r2SCAN+rVV10 run on one Hf atom on free-standing monolayer 1H-MoTe2 with O in place of one Te of the upper face, where it lands from below (remark: the atom pulls one of the sheet's from its place) finished: q_Bader(Hf) = 0.91 e, μ_Hf (Hirshfeld) = 1.91 μ_B, total magnetic moment = 4 μ_B, distance of closest approach between Hf and Te atoms = 2.77 Å
DFT (r2SCAN) run on ordered Hf0.5Zr0.5O2 in Pc, No. 7, Y dopant on a Zr site neighboring an Al dopant on a Zr site, 0 charge state, polar o-phase, Hf and Zr ordered on alternate (001) planes finished: Bader partial charge q on one hafnium atom lying 5.3 Å from the defect center = 2.65 e, Bader partial charge q on one zirconium atom lying 5.4 Å from the defect center = 2.67 e